DFT results

Li8CoO6 (space group P63cm), -1% uniaxial strain along [0001] / CHGNet 0.3.0 (machine-learned potential) / E_strain 0.238 meV atom⁻¹ / uniaxial stress (+ tensile, − compressive) -0.767 GPa
MgZnO₂ (space group P4/mmm), -1.5% strain applied along the [100] axis / rigid-ion Morse (force field) / E_strain 1.836 meV atom⁻¹ / uniaxial stress (+ tensile, − compressive) -4.265 GPa
WSSe (space group P-6m2), +1% biaxial strain in the (0001) plane / GFN1-xTB (tight binding) / E_strain 2.586 meV atom⁻¹ / average in-plane stress (tensile positive) 2.199 GPa
zinc silicon nitride (space group R3m), under biaxial strain of -2.4% in the (0001) plane / DFT (LDA) / E_strain 16.09 meV atom⁻¹ / average in-plane stress (tensile positive) -10.84 GPa
SnGeSeTe (space group Pmn21), +2% uniaxial strain along [001], other dimensions held / optB88-vdW / E_strain 1.128 meV atom⁻¹ / uniaxial stress (+ tensile, − compressive) 0.579 GPa
RbGaO₂ (space group Fd-3m), (001) biaxial strain, ε∥ = +2%, ε⊥ = 0 / DFT (LDA) / E_strain 8.131 meV atom⁻¹ / average in-plane stress (tensile positive) 3.502 GPa
CoMoGe2 (space group P21), +1% uniaxial strain along [010] / PET-OMAD-S (machine-learned potential) / E_strain 0.925 meV atom⁻¹ / uniaxial stress (+ tensile, − compressive) 2.237 GPa
Cd₄Se₃Te (space group P3m1), -1.5% strain applied along the [0001] axis / DFT-PBEsol / E_strain 1.136 meV atom⁻¹ / uniaxial stress (+ tensile, − compressive) -0.823 GPa
Cd₂SSe (space group P3m1), uniaxially strained by +1.5% along [0001], zero transverse strain / DFT-PBE / E_strain 1.207 meV atom⁻¹ / uniaxial stress (+ tensile, − compressive) 1.192 GPa
HfSSe (space group P3m1), under biaxial strain of +0.5% in the (0001) plane / rev-vdW-DF2 / E_strain 0.579 meV atom⁻¹ / average in-plane stress (tensile positive) 0.793 GPa
InGaTe₂ (space group I4/mcm), under biaxial strain of +2.4% in the (001) plane / CHGNet 0.3.0 (machine-learned potential) / E_strain 1.416 meV atom⁻¹ / average in-plane stress (tensile positive) 0.297 GPa
Ge₃SiO₈ (space group P2), uniaxially strained by +4.5% along [100], zero transverse strain / rigid-ion Morse (force field) / E_strain 24.62 meV atom⁻¹ / uniaxial stress (+ tensile, − compressive) 18.53 GPa
NbSiC2 (space group P3m1), +1.6% biaxial strain in the (0001) plane / PET-OMat-S (machine-learned potential) / E_strain 6.608 meV atom⁻¹ / average in-plane stress (tensile positive) 5.086 GPa
AlB₃N₄ (space group Pm), strained +1.8% in shear between [100] and [010] / PET-MAD-S 1.6 (machine-learned potential) / E_strain 1.813 meV atom⁻¹ / σ_shear 4.165 GPa
MgZn2O3 (space group Cm), -1.5% biaxial strain in the (001) plane / rigid-ion Morse (force field) / E_strain 2.733 meV atom⁻¹ / average in-plane stress (tensile positive) -2.496 GPa
W2Se3S (space group Cm), +2.4% biaxial strain in the (001) plane, other dimensions held / r2SCAN+D3(BJ) / E_strain 17.52 meV atom⁻¹ / average in-plane stress (tensile positive) 5.683 GPa
W₆MoN₇ (space group P-6m2), (11-20) biaxial strain, ε∥ = +3%, ε⊥ = 0 / DFT-PBEsol (remark: doubtful) / E_strain 50.23 meV atom⁻¹
Pd₂Au₃Ag (space group C2/m), under biaxial strain of -0.5% in the (001) plane / EAM (force field) / E_strain 0.575 meV atom⁻¹ / average in-plane stress (tensile positive) -1.159 GPa
Mg₂TiSiO₆ (space group R3), -2% strain applied along the [1-100] axis / rigid-ion Morse (force field) / E_strain 3.330 meV atom⁻¹ / uniaxial stress (+ tensile, − compressive) -5.502 GPa
MgZn₃O₄ (space group P3m1), under biaxial strain of -1.2% in the (11-20) plane / rigid-ion Morse (force field) / E_strain 1.415 meV atom⁻¹ / average in-plane stress (tensile positive) -1.542 GPa
RuWO₅ (space group Amm2), (100) biaxial strain, ε∥ = +1.5%, ε⊥ = 0 / WC (remark: doubtful: it includes the strain energy of another functional's geometry) / E_strain 4.151 meV atom⁻¹
GeSi₇ (space group I-42m), under biaxial strain of -1% in the (001) plane / GFN1-xTB (tight binding) / E_strain 1.831 meV atom⁻¹ / average in-plane stress (tensile positive) -1.327 GPa
Sr₃NbTi₂O₉ (space group P4/mmm), under biaxial strain of -4.5% in the (001) plane / MACE-MPA-0 (machine-learned potential) / E_strain 69.19 meV atom⁻¹ / average in-plane stress (tensile positive) -21.17 GPa
rutile germania, -4.5% strain applied along the [001] axis / rigid-ion Morse (force field) / E_strain 31.54 meV atom⁻¹ / uniaxial stress (+ tensile, − compressive) -24.72 GPa